Simulation summary

Formula  Case  Theory  Remark  C_Q(¹¹⁵In) [MHz]
a-In-Zn-O (cation ratio In:Zn = 1:2)  In atom (bonded to 5 O at 2.05 to 2.24 Å), quenched structure 4, no defects  HSE06 on r2SCAN geometries  such values missed their lab check, which had only other elements; a learned potential made the glass  -138